{"formula": "Li2Al2SeTe3", "sg": "#5", "xc": "PET-MAD-S 1.6 (machine-learned potential)", "enthalpy of formation [eV per atom]": -0.96}
{"formula": "VNb2CN2", "sg": "#38", "xc": "PET-OMat-S (machine-learned potential)", "shear modulus (VRH average) [GPa]": 202.8, "polycrystalline Young's modulus (Hill) [GPa]": 497.9, "ν_H": 0.227, "longitudinal acoustic velocity (polycrystalline average) [km/s]": 8.874, "polycrystalline shear wave velocity [km/s]": 5.272, "Debye temperature from elastic constants [K]": 793.8}